compound	symmetry	case	expt.	functional	remark	result
Ta2TeS3	-	free-standing 2D crystal	-	revPBE	doubtful	density of states within about 0.4 eV of the Fermi energy 0.621 states/eV per atom
Mg6Zn2BN	P4/mmm, #123	neutral vacancy on the Zn sublattice, vs. pure elements, 40 atoms/cell	-	PET-OMat-S (machine-learned potential)	-	energy of formation 0.5 eV
molybdenum disulfide	-	free-standing 2D crystal	-	GLLB-SC	-	calculated bandgap energy 2.5 eV
HfZr2CN2	P3m1, #156	H replacing N (next to 3 Hf and 3 Zr), 1 in every 8 substituted	-	PBEsol	-	ΔE_sub 2.9 eV
AgCuAl3	P3m1	Au substituting for Ag (site 3 of 3), 1 in 9	-	PBEsol	-	length of lattice vector a 4.228 Å; length of lattice vector c 15.49 Å; mean dopant-site bond length (CN = 11) 2.740 Å; relative variation of the volume per atom -0.086 %
Au	Fm-3m	(111) surface, 14.1 Å film	-	MS2	-	density of states within about 0.2 eV of the Fermi energy 0.291 states/eV per atom
iron	Fm-3m, #225	-	Fe (γ, Fm-3m): ordered moment 0.7 μB (for Fe, neutron diffraction)	PBEsol	-	density of states within about 0.4 eV of the Fermi energy 1.638 states/eV per atom; DOS spin polarization near EF -0.03 %; maximum local spin moment 0.004 μ_B
CrGeTe2	Pnnm, #58	-	-	HSE06	-	magnetic moment 1.0 μ_B/atom
beta-tin nitride	P6_3/m, #176	(10-10)-oriented surface, thickness t = 7.6 Å	-	r²SCAN+rVV10	doubtful: it includes the strain energy of another functional's geometry	surface formation energy 1.6 J m⁻²
ZrGeTe4	Cmc2_1, #36	free-standing 2D crystal, N = 2 layers	-	HSE06	-	calculated min. direct gap 1.037 eV
tetragonal silver iodide	P4/nmm, #129	free-standing 2D crystal, number of layers: 1	-	PBE+D3(BJ)	-	IP 5.6 eV
Ge3Sn5	Cm, #8	-	-	PBE	-	mean interatomic distance between tin and its 4 nearest neighbouring atoms 2.812 Å
Sr2SeS	P4/mmm, #123	-	-	PET-OMAD-S+D3(BJ) (machine-learned potential)	-	B0 51 GPa
Pt2Te3	C2/m, #12	neutral Te-on-Pt antisite defect (next to 3 Pt and 3 Te), platinum-rich, 30 atoms/cell	-	SCAN	doubtful: it includes the strain energy of another functional's geometry	energy of formation 2.6 eV
InSc2N3	P-3m1, #164	-	-	PBE	-	volume 12 Å³/atom
tungsten sulfoselenide	C2/m, #12	free-standing 2D crystal, number of layers: 1	-	rev-vdW-DF2	-	IP 5.5 eV